First-principles data

Task: estimate the r²SCAN+D3(BJ) result for ordered WS0.75Te1.25 in Pm.
Answer: lattice constant a 6.005 Å, lattice constant b 3.357 Å, lattice constant c 14.29 Å and β of the conventional cell 95.06 °

Task: estimate the r²SCAN result for BaTeS2 in P-421m.
Answer: lattice constant a 7.338 Å, lattice constant c 4.099 Å, density 4.952 g/cm³, mean distance to the nearest neighbour 2.659 Å and shortest distance between two atoms 2.431 Å

Q: What does r²SCAN give for Ag2Se in Fm-3m?
A: The lattice constant a is 6.391 Å, the density is 7.498 g/cm³, the mean distance to the nearest neighbour is 2.768 Å and the mean distance from Ag to its 4 nearest neighbours is 2.768 Å.
Measurements on Ag2Se (P212121) find a density of 8 g/cm³.

Task: estimate the GGA-PBE result for Si2CGe in Pmn21.
Answer: lattice constant a 3.341 Å, lattice constant b 6.399 Å, lattice constant c 5.622 Å, density 3.890 g/cm³, mean distance to the nearest neighbour 2.038 Å and shortest distance between two atoms 1.925 Å

Task: estimate the GGA-PBEsol result for a substitutional nickel impurity at the cobalt site (next to 6 Co, 1 Ge and 6 Si) in ordered CoGe0.25Si0.75 in R3 (1 out of 16).
Answer: lattice constant a 6.273 Å, lattice constant c 7.745 Å, mean distance from the doped site to its 13 nearest neighbours 2.552 Å and change in volume per atom 0.217 %

Q: What does GGA-PBE give for CuPt in P4/mmm?
A: The lattice constant a is 2.770 Å, the lattice constant c is 3.632 Å, the density is 15.41 g/cm³, the mean distance to the nearest neighbour is 2.671 Å and the shortest distance between two atoms is 2.671 Å.
In the lab, CuPt (rhombohedral mineral, R-3m) shows a density of 15.63 g/cm³ (calculated from X-ray cell).

Q: What does GGA-PBE give for a substitutional copper impurity at the magnesium site in ordered Mg0.5Zn0.5O in R-3m (in-plane biaxial strain of -1.6%, (0001) orientation (pseudocubic {111}), 1-in-7 substitution)?
A: The lattice constant a is 2.993 Å, the lattice constant c is 14.99 Å, the mean distance from the doped site to its 6 nearest neighbours is 2.138 Å and the change in volume per atom is 0.299 %.

Task: estimate the DFT-LDA result for YCoO3 in R-3c.
Answer: lattice constant a 5.282 Å, lattice constant c 12.00 Å, density 6.730 g/cm³, mean distance to the nearest neighbour 1.941 Å and shortest distance between two atoms 1.879 Å